First-principles data

CsTbS2 (cesium terbium sulfide) [P63/mmc] by r²SCAN+rVV10 -> density ρ 5.14 g cm⁻³, formation energy with respect to competing phases -157 meV atom⁻¹
calcite-type indium orthoborate, (10-14) surface by r²SCAN+rVV10 -> surface formation energy 1.1 J/m2
NaLuTi2O6 (sodium lutetium titanium oxide) [Pmc21], (010) surface by r2SCAN meta-GGA -> ionization energy 6.5 eV
intermetallic CaMgPb [Pnma], (013) surface by r²SCAN+rVV10 -> surface formation energy 0.8 J/m2
BaCrF5 (barium chromium fluoride) [P212121] by r²SCAN+U -> density ρ 4.83 g cm⁻³, formation energy with respect to competing phases -77 meV atom⁻¹
ordered Y2Se2.5S0.5 [C2/m] by r²SCAN+rVV10 -> density ρ 4.68 g cm⁻³, formation energy with respect to competing phases 93 meV atom⁻¹, atomization energy per atom 5.54 eV/atom
MgHg3Se4 [P-43m] by r²SCAN+rVV10 -> calculated energy band gap 0.3 eV
Y2AgS (yttrium silver sulfide) [Cmcm], (131) surface by r2SCAN meta-GGA -> surface formation energy 1.1 J/m2
NaBa4B3N6 [Im-3m] by r2SCAN meta-GGA -> ε∞ 4.04, min. optical phonon freq. (Γ point) 47 cm^-1, top of the phonon spectrum at Γ with the LO–TO correction applied 1687 cm^-1
intermetallic OsGa3 [P42/mnm] by HSE06 hybrid DFT -> calculated energy band gap 1.1 eV
Y4GeTe3 [Cmmm] by r²SCAN+rVV10 -> B0 67 GPa
Ba4Hf3O10 (barium hafnium oxide) [I4/mmm] by r2SCAN meta-GGA -> formation enthalpy -3.6 eV/atom